r2SCAN predicts that tetragonal CaPt₂Au₄ (I4/mmm, No. 139) has a density of 15.58 g/cm³, a mean distance to the nearest neighbour of 2.789 Å, a lattice constant a of 6.896 Å, a lattice constant c of 5.461 Å and a mean distance from Pt to its 10 nearest neighbours of 2.812 Å. HSE06 gives rhombohedral CsRb₃Sc₄S₈ (R3m, No. 160) a density of 3.454 g/cm³, a mean distance to the nearest neighbour of 2.779 Å, a lattice constant a of 7.693 Å, a lattice constant c of 23.23 Å, a mean distance from Cs to its 13 nearest neighbours of 3.622 Å and a mean distance from Rb to its 13 nearest neighbours of 3.611 Å. r2SCAN predicts that monoclinic RuIr₃Pt₂Ni₂Si₈ (Cm, No. 8) has a density of 11.09 g/cm³, a mean distance to the nearest neighbour of 2.390 Å, a lattice constant a of 11.66 Å, a lattice constant b of 7.089 Å, a lattice constant c of 5.929 Å and a β of the conventional cell of 120.5 °. HSE06 predicts that Ba3Sr3TiO8 (C2/m) has a density of 5.111 g/cm³, a mean distance to the nearest neighbour of 2.319 Å, a lattice constant a of 10.29 Å, a lattice constant b of 10.33 Å, a lattice constant c of 7.234 Å and a β of the conventional cell of 134.1 °.